Calculated properties

Crystal  Case  Theory  Remark  Shortest O–Ir bond length between adsorbate and surface [angstrom]  O–H bond length in the adsorbate [angstrom]
OH on the (111) surface of iridium precovered with 6.8 CN species per nm²  1.03 nm² cell  rev-vdW-DF2  the layer rearranges into a higher form than its reference, and a lower one may exist; the search may have missed a lower arrangement of the layer  1.93  0.99